film of WN (10-12) (P-6m2) on Zr3Ge (100) (P42/n)
functional: r²SCAN+rVV10
interfacial work of separation: 5.43 J/m²
shortest film–substrate distance: 2.23 Å
ΔΦ (WN relative to Zr3Ge): 0.96 eV